First-principles data

cubic MnTa2Ti (space group F-43m, #216)
functional: r2SCAN
modulus of rigidity (G): 64 GPa
E: 166 GPa

cubic GaZnNi6Mn8Sb8 (space group F-43m, #216)
functional: r2SCAN
modulus of rigidity (G): 48 GPa
E: 124 GPa